| formula | space group | case | theory | elastic strain energy [meV atom⁻¹] | mean in-plane stress (negative in compression) [GPa] |
|---|---|---|---|---|---|
| In2GaAs3 | I-4m2 | under biaxial strain of -0.8% in the (001) plane | PBE | 1.010 | -0.650 |
| Si2GeO6 | C222 | +2% biaxial (100) strain at constant perpendicular cell length | PBEsol | 8.943 | 4.907 |